First-principles data

Within r2SCAN+rVV10, a gain peak (mostly the C-H stretch of CH3 bonded to Si) in the infrared difference spectrum (after less before, reacting groups only, field normal to the surface, 20 cm-1 line width) of the step SiMe3Cl → SiMe3* + Cl* on clean TiN(100) slab (cell covering 1.2 square nanometres) (remark: such values missed their lab check in r2SCAN+rVV10; the product may have lower forms) is found to have a harmonic wavenumber of 3041 cm-1.
Within r2SCAN+rVV10, the band of the bend of OH bonded to two Hf (the higher in wavenumber of 2 such; 2 modes per cell) at the reacting site before the step O-H* + Si2Cl6 → O-Si(SiCl3)Cl2* + HCl (SiCl3 = trichlorosilyl) on hydroxylated monoclinic HfO2(-111), with 2.3 terminal OH and 2.3 bridging OH per nm² (1.3 nm² cell) (remark: such values missed their lab check in r2SCAN+rVV10) is found to have a harmonic wavenumber (intensity-weighted mean) of 1084 cm-1 and a harmonic wavenumber with D in place of H of 786 cm-1.